Computed values

| formula | symmetry | functional | remark | electronic density of states near the Fermi level (within about 0.2 eV) [states/eV per atom] |
|---|---|---|---|---|
| SnTi2LaC | No. 123 | SCAN+rVV10 | doubtful: the cells may be in different spin or electronic states, so their differences needn't come from the stated change | 0.680 |